First-principles data

Q: What does r2SCAN meta-GGA give for Si at the Rh(111)/TiN(111) coincidence interface with Ti-terminated TiN (substitution at the most open Rh site, coverage one solute per 1.00 nm², 16 and 13 surface cells matched, relative rotation 13.9°, TiN strained -0.4% and -0.4%) (remark: not checked against measurements; an idealized interface, with no sites tried inside the TiN)?
A: The segregation energy relative to a substitutional site in bulk Rh (negative = favorable segregation) is 0.40 eV.

Q: What does r2SCAN meta-GGA give for Al at the Σ5 (210)[001] symmetric tilt grain boundary in fcc Rh (substituting for Rh 1.2 Å from the boundary plane, one solute atom per 0.81 nm²) (remark: this method missed its lab check)?
A: The segregation energy relative to a substitutional site in bulk Rh (negative = favorable segregation) is -0.28 eV.

Task: estimate the DFT (PBEsol) result for P at the Rh(111)/N-terminated wurtzite AlN(000-1) coincidence interface (1 solute per 0.75 nm², 4:3 surface unit cell match, twist angle 30°, AlN strain -0.1% and -0.1%) (remark: not checked against measurements; an idealized interface, with no sites tried inside the AlN).
Answer: solute binding energy at the most stable site relative to a substitutional site in bulk Rh, negative if bound -1.39 eV

Q: What does r2SCAN meta-GGA give for Cl at the coincidence interface of Rh(111) with bcc Ta(110) (one solute atom per 0.75 nm², matched at 6:5 surface cells, rotated by 19.5°, Ta strained by -0.4% and -2.4%) (remark: not checked against measurements; an idealized interface, with no sites tried inside the Ta)?
A: The solute binding energy at the most stable site relative to a substitutional site in bulk Rh, negative if bound is -0.82 eV.

Task: estimate the DFT (PBEsol) result for chlorine at the coherent Rh(111)//Ru(0001) interphase boundary (1 solute per 0.75 nm², 1:1 surface unit cell match, twist angle 0°, Ru strain -0.6% and -0.6%) (remark: not checked against measurements; an idealized interface, with no sites tried inside the Ru).
Answer: solute binding energy at the most stable site relative to a substitutional site in bulk Rh, negative if bound -0.12 eV

Q: What does r2SCAN meta-GGA give for F at the Rh(111)/α-quartz SiO2(0001) coincidence interface with O-terminated SiO2 (1 solute per 0.81 nm², 13:4 surface unit cell match, twist angle 13.9°, SiO2 strain -1.5% and -1.5%) (remark: not checked against measurements; an idealized interface, with no sites tried inside the SiO2; a lower, rearranged form isn't counted)?
A: The solute binding energy at the most stable site relative to a substitutional site in bulk Rh, negative if bound is -2.93 eV.

Q: What does RPBE give for P segregant at the Ta-terminated Rh(111)/WC-type TaN(0001) coincidence interface (1 solute per 1.00 nm², 16:13 surface unit cell match, twist angle 13.9°, TaN strain 1.5% and 1.5%) (remark: not checked against measurements; an idealized interface, with no sites tried inside the TaN)?
A: The solute binding energy at the most stable site relative to a substitutional site in bulk Rh, negative if bound is -0.68 eV.

Q: What does r2SCAN meta-GGA give for Cl at the Rh/β-Si3N4 coincidence phase boundary, (111) plane of Rh against (0001) plane of β-Si3N4 (substitution at the most open Rh site, coverage one solute per 1.56 nm², 25 and 3 surface cells matched, relative rotation 30°, Si3N4 strained 2% and 2%) (remark: not checked against measurements; an idealized interface, with no sites tried inside the Si3N4)?
A: The segregation energy relative to a substitutional site in bulk Rh (negative = favorable segregation) is -2.11 eV.

Q: What does r2SCAN+rVV10 give for Cl at the coincidence interface of Rh(111) with two sheets of graphene (one solute atom per 0.81 nm², matched at 13:16 surface cells, rotated by 13.9°, graphene strained by -1.6% and -1.6%) (remark: not checked against measurements; an idealized interface, with no sites tried inside the graphene)?
A: The solute binding energy at the most stable site relative to a substitutional site in bulk Rh, negative if bound is -2.95 eV.